Calculated properties

- GaAlN₂(010) surface [Cm], 4.7 Å slab: PBEsol E_vac − E_VBM 5.53 eV
- CoNi₂Si₆(100) surface [Immm], 7.6 Å slab: r²SCAN work function φ 5.00 eV
- CuZnSTe(11-20) surface [R3m], 7.6 Å slab: PBEsol surface energy 0.45 J m-2
- BiSbBr6 [R3], sheet, 2 layers: PBE+D3(BJ) conduction band minimum below the vacuum level 4.22 eV
- WMoSi4 [Cmmm]: LDA (remark: doubtful) density of electronic states g(E) within roughly 0.2 eV on either side of the Fermi level 0.090 states/eV per atom
- Ta₂VNbO₁₀ [Amm2]: PBE mass density 4.718 g/cm3, mean nearest-neighbour distance 1.822 Å, a-axis length 7.063 Å, lattice parameter b 7.115 Å, unit cell dimension c 9.324 Å, mean separation ⟨d⟩ between tantalum and its 5 closest neighbors 1.941 Å
- FeNiB2, (010) film, about 7 Å thick (on the ordered crystal's own axes): PBEsol theoretical energy gap 0.00 eV
- Zr₄TaNbW₂C₈ [P-1]: SevenNet-l3i5 (machine-learned potential) Hill-averaged shear modulus GH 147.5 GPa, Young's modulus E in the Hill approximation 376.4 GPa, highest Γ-point phonon frequency of the simulation cell 668.2 cm⁻¹, E_mix (ref. Zr₂NbWC₄ and Zr₂TaWC₄, both C2/m) -0.471 meV atom⁻¹, Voigt-Reuss-Hill Poisson ratio ν_VRH 0.276, longitudinal acoustic velocity (polycrystalline average) 7.053 km s⁻¹